Compound, Case, Method, Remark, Hydrogen/deuterium rate ratio of the back reaction at 125 °C, Hydrogen/deuterium rate ratio of the back reaction at 400 °C
Ge dangling bond backed by two O and one Ge near the GeO2/Ge(001) interface (model 2), "1.1 Å into the amorphous GeO2 from interface 1, total charge 0, reaction: Ge• + HF → Ge-F + H", r2SCAN + harmonic transition-state theory, "one path at one site in one model; a route with other bond changes is lower; an end point may not be fully relaxed; more than one step, with one saddle converged; only H's modes are counted; no tunnelling; not checked against measurements", 1.4, 1.4
O vacancy close to the o-Hf0.5Zr0.5O2(100)/a-SiO2 heterointerface, "5.0 Å into the amorphous SiO2 from interface 1, total charge +1, reaction: Si-H-Si → Si-Si + H on a nearby anion", r2SCAN + harmonic transition-state theory, one path at one site in one model; the end differs between HSE06 and r2SCAN; only H's modes are counted; no tunnelling; not checked against measurements, 4.0, 2.4
O vacancy in the vicinity of the a-Al2O3/a-ZrO2 interface, "0.1 Å into the amorphous Al2O3 from interface 1, total charge +1, reaction: H in the O vacancy → the vacancy + H on a nearby anion", r2SCAN + harmonic transition-state theory, one path at one site in one model; an end point may not be fully relaxed; only H's modes are counted; no tunnelling; not checked against measurements, 4.7, 2.7
•Si≡O3 defect near the SiO2/Si(001) interface, "3.1 Å into the amorphous SiO2 from interface 1, total charge 0, reaction: Si• + H2 → Si-H + H", r2SCAN + harmonic transition-state theory, one path at one site in one model; an end point may not be fully relaxed; the products have a lower arrangement; only H's modes are counted; no tunnelling; the same calculation in HSE06 missed its lab check, 2.3, 1.8
"As dangling bond (backed by one Al, one Ga and one In) near the interface of Al2O3 on As-terminated In0.5Ga0.5As(001)", "1.1 Å into the In0.5Ga0.5As from interface 1, the upper As-terminated (001) face of In0.5Ga0.5As against Al2O3, total charge 0, reaction: among the atoms of As• + HF, a step that breaks F-H and forms As-H", r2SCAN + harmonic transition-state theory, "one path at one site in one model; a more direct path may be much lower; only H's modes are counted, with one too many at the saddle; no tunnelling; not checked against measurements", 1.6, 1.3
O vacancy in the vicinity of the a-InGaZn4O7/a-Al2O3 interface, "2.6 Å into the amorphous InGaZn4O7 from interface 2, total charge +2, reaction: H in the O vacancy + H on a nearby anion → the vacancy + H2", r2SCAN + harmonic transition-state theory, one path at one site in one model; only H's modes are counted; no tunnelling; not checked against measurements, 2.3, 2.0
V_N near the Si3N4/GaN interface on the polar faces of GaN, "1.4 Å into the amorphous Si3N4 from interface 2, the N face, (000-1), of GaN against Si3N4, total charge +1, reaction: the N vacancy + H2 → 2 H on its cations", r2SCAN + harmonic transition-state theory, one path at one site in one model; the bonds that change differ from those named; only H's modes are counted; no tunnelling; not checked against measurements, 2.1, 1.7
carbon dangling bond with three silicon back bonds near the interface between SiO2 and the polar surfaces of 4H-SiC, "0.8 Å into the 4H-SiC from interface 2, the C face, (000-1), of 4H-SiC against SiO2, total charge +1, reaction: C-H + H in a bond of the channel → bare C + H2", r2SCAN + harmonic transition-state theory, "one path at one site in one model; an end point may not be fully relaxed; more than one step, with one saddle converged; only H's modes are counted; no tunnelling; the same calculation in HSE06 missed its lab check", 1.2, 1.4